DFT results

compound, case, method, remark, segregation energy ΔE_seg from a bulk Cu substitutional site (negative if bound) [eV]
Ar at the Σ5 (310)[001] symmetric tilt grain boundary in fcc Cu, "substituting for Cu 1.5 Å from the boundary plane, one solute atom per 0.81 nm²", DFT-r2SCAN, this method missed its lab check; the solute relaxes over 1 Å off that site, -1.43
P at the Ta-terminated Cu(111)/B1-TaN(111) coincidence interface, "substituting on the most open Cu site, one solute atom per 0.72 nm², matched at 13:9 surface cells, rotated by 13.9°, TaN strained by -2.3% and -2.3%", DFT-r2SCAN, "not checked against measurements; an idealized interface, with no sites tried inside the TaN; the partner has distorted", -0.52